DFT results

* tungsten diselenide, W knock-on, 2H polytype (6 Se neighbours), 150-atom box at 0 K on the r2SCAN+rVV10 lattice, knock-on aimed ~3° off one bond, into its partner, 3° from head-on at a bonded neighbour, 131° from the c axis, clearing the Se atom 2.5 Å ahead by 0.1 Å, single 17.2 eV knock-on run: r2SCAN meta-GGA (remark: not checked against measurements) max. PE over trajectory frames (perfect lattice taken as zero) 15.08 eV
* ordered In0.5Ga0.5As, Ga knock-on, CuAu-ordered zinc blende, 4 As nearest neighbours, 144-atom supercell at 0 K, recoil along [-0.75 1 0.93], 65° from the nearest bond direction, impact parameter 2.0 Å to the In atom 3.6 Å ahead, single trajectory, 8.29 eV recoil energy: r2SCAN molecular dynamics potential energy relative to the perfect crystal at 653.15 fs 5.82 eV
* GaSb (F-43m), recoiling Sb atom, bonded to 4 Ga, 144-atom cell at 0 K, kicked along [0.75 0.4 1], 54° from pointing at a bonded neighbour, on a line that passes 1.4 Å from the Sb atom 4.1 Å ahead, one trajectory after a recoil of 13.1 eV: r2SCAN meta-GGA (remark: not checked against measurements) max. PE over trajectory frames (perfect lattice taken as zero) 11.63 eV